Simulation summary

With rev-vdW-DF2//r2SCAN+rVV10, we obtain for tricarbonyl(trimethylenemethane)ruthenium adsorbed on a full inhibitor layer of CF3COOH (bound by CF3COOH + OH* → C2O2F3* + H2O; 3.4 per nm²), less one molecule per cell, on a-SiO2 slab with 4.1 surface OH per nm² (lateral cell area: 1.45 nm²) (remark: not checked against measurements; one patch of a glass that a learned potential made; the slab has a lower form) a non-dissociative adsorption energy (negative if bound) of -0.53 eV. Calculations on HfCl4 adsorbed on a full inhibitor layer of 1,2,4-triazole (bound by triazole → C2H2N3* + ½ H2; 5.4 per nm²) on Cu (111), bare (lateral cell area: 1.48 nm²) with rev-vdW-DF2//r2SCAN+rVV10 (remark: not checked against measurements) yield a non-dissociative adsorption energy (negative if bound) of -1.48 eV. With r2SCAN+rVV10, we obtain for MoCl5 adsorbed on a full inhibitor layer of iodoethane (bound by EtI → C2H4* + I* + ½ H2; 2.7 per nm²), less one molecule per cell, on W (110), bare (lateral cell area: 1.48 nm²) (remark: not checked against measurements; the inhibitors move aside, over an unknown barrier; the reference layer relaxed to a lower form) a non-dissociative adsorption energy (negative if bound) of -5.86 eV. Calculations on (benzene)(1,3-cyclohexadiene)ruthenium adsorbed on 2×1-reconstructed Si(100) with both atoms of each dimer terminated by one H apiece (lateral cell area: 1.18 nm²) with optB88-vdW//r2SCAN+rVV10 (remark: not checked against measurements) yield a non-dissociative adsorption energy (negative if bound) of -0.74 eV. Calculations on H2 adsorbed on amorphous TiO2 with 4.1 OH per nm², carrying the product of O-H* + Ru(tmm)(CO)3 → O-Ru(CO)3(tmm·H)* (1.46 nm² cell) with rev-vdW-DF2//r2SCAN+rVV10 (remark: not checked against measurements; one patch of a glass that a learned potential made) yield a non-dissociative adsorption energy (negative if bound) of -0.04 eV. With optB88-vdW//r2SCAN+rVV10, we obtain for bis(tert-butylimido)bis(dimethylamido)molybdenum adsorbed on a full inhibitor layer of acetic acid (bound by AcOH → C2H3O* + O* + ½ H2; 3.9 per nm²), less one molecule per cell, on bare Mo(110) (1.54 nm² cell) (remark: not checked against measurements) a non-dissociative adsorption energy (negative if bound) of -1.44 eV. With r2SCAN+rVV10, we obtain for TiCl4 adsorbed on a full inhibitor layer of acetylacetone (enol) (bound by Hacac + NH2* → C5H7O2* + NH3; 3.4 per nm²) on amorphous Si3N4 film surface with NH2 and NH site densities of 4.3 and 4.3 nm⁻², respectively (lateral cell area: 1.16 nm²) (remark: not checked against measurements; one patch of a glass that a learned potential made; the slab has a lower form) a non-dissociative adsorption energy (negative if bound) of -1.08 eV. With r2SCAN+rVV10, we obtain for HfCl4 adsorbed on a full inhibitor layer of butanethiol (bound by BuSH + OH* → C4H9S* + H2O; 3.3 per nm²), less one molecule per cell, on a-HfO2 slab with 6.7 surface OH per nm² (lateral cell area: 1.19 nm²) (remark: not checked against measurements; one patch of a glass that a learned potential made) a non-dissociative adsorption energy (negative if bound) of -1.71 eV.